{"formula": "Ru7Mo", "sg": "P-6m2, #187", "case": "(10-12) surface plane", "xc": "r2SCAN", "surface energy γ [J/m2]": 3.2}
{"formula": "Zr2HfGe", "sg": "P4_2/n, #86", "case": "(310) surface plane", "xc": "r2SCAN", "work function φ [eV]": 3.5}
{"formula": "W2Ti3C4N", "sg": "Pmma, #51", "case": "(011) surface plane", "xc": "RPBE", "DFT (RPBE) adsorption energy for N* [eV]": -0.65}
{"formula": "Al2Zn4AgLiO8", "sg": "P2_1, #4", "case": "(101) surface plane", "xc": "r2SCAN", "surface energy γ [J/m2]": 1.0}
{"formula": "MnScCrO8", "sg": "Pmmn", "xc": "r2SCAN+rVV10", "magnetic moment per atom [μB/atom]": 0.0}
{"formula": "BeCu2SiTe4", "sg": "I-4, #82", "case": "(101) surface plane", "xc": "r2SCAN+rVV10", "surface energy γ [J/m2]": 0.6}
{"formula": "MoMgCa2O6", "sg": "P-1, #2", "xc": "r2SCAN", "cell volume per atom [A^3/atom]": 13}
{"formula": "SnIn3Te3I2", "sg": "P3m1, #156", "xc": "HSE06", "calculated smallest direct band-gap energy E_g,dir [eV]": 1.26, "bandgap calculated with spin–orbit coupling (SOC) [eV]": 1.11}
{"formula": "Ag3Cl2F2", "sg": "P-1", "xc": "r2SCAN", "mass per unit volume [g cm⁻³]": 5.48, "energy above the convex hull of competing phases [meV/atom]": 3, "cohesive energy (E_coh) [eV atom⁻¹]": 2.79, "DOS at the Fermi level [per eV per atom]": 0.50}
{"formula": "MoCuCa2O6", "sg": "P2_1/c, #14", "xc": "r2SCAN+U", "cell volume per atom [A^3/atom]": 11}
{"formula": "ThSiS4", "sg": "I4_1/acd, #142", "xc": "r2SCAN", "effective static dielectric constant seen by a point charge": 13.5}
{"formula": "LiCaYMg3N4", "sg": "Pc", "xc": "r2SCAN+rVV10", "K_0 [GPa]": 120}
{"formula": "Nb4CoS4", "sg": "C2/m, #12", "xc": "r2SCAN", "remark": "the magnetic order is undecided", "largest site-resolved magnetic moment [μB]": 0.28, "saturation magnetic polarisation J_s [T]": 0.00, "modulus of the electron spin polarization P(E_F) [%]": 0.00, "energy change from FM to the most stable non-FM ordering [meV per magnetic atom]": -1.3}
{"formula": "Ga7BN8", "sg": "Cm, #8", "xc": "r2SCAN", "cell volume per atom [A^3/atom]": 11}
{"formula": "PbFe5H7S12O48", "sg": "P1, #1", "xc": "r2SCAN+U+rVV10", "magnetic moment per atom [μB/atom]": 0.1}
{"formula": "AlCoNb", "sg": "P4_122, #91", "xc": "r2SCAN", "shear modulus μ [GPa]": 101, "Young's modulus (Y) [GPa]": 254}